Calculated properties

At the r²SCAN level, AlAs (F-43m) (under [221] uniaxial tensile stress) shows a shortest interatomic distance d(Al–As) at the highest stress for pairs that were neighbours before straining of 2.45 Å and a maximum Al–As bond length at peak stress (bonds as defined in the unstrained crystal) of 2.84 Å.